Simulation summary

crystal & system & functional & remark & C_Q(¹⁷O) [MHz] & asymmetry η$_{Q}$ of the quadrupole coupling tensor \\
\hline
amorphous InGaZnO$_{4}$ cooled from the melt at 3 K/ps & O atom (of a hydroxyl; neighbours Ga at 1.97 Å (which has 4 O), In at 2.23 Å (5 O), In at 2.58 Å (6 O); H at 0.993 Å; 0.99 Å from the defect) at interstitial H (charge -1; as a hydroxyl; nearest metals Ga at 2.3 Å, Ga at 2.5 Å, In at 2.7 Å, In at 2.9 Å and Ga at 2.9 Å) & r²SCAN & such values missed their lab check; a learned potential made the glass; it may ionize in a larger cell; metals trap two of the electrons, and in HSE06 such forms are almost never as stable as charge +1; includes a lasting rearrangement of the glass & 4.54 & 0.68 \\